Simulation summary

HISS predicts that a C dangling bond backed by three Si near the nitrided SiO₂/4H-SiC interface on the polar faces (1.0 Å into the 4H-SiC from interface 2, the C face, (000-1), of 4H-SiC against nitrided SiO2) (remark: one site in one model; one charge is only metastable; the same calculation in HSE06 failed its lab check) has a thermodynamic transition level ε(+1/0) relative to the 4H-SiC valence band maximum of -0.18 eV.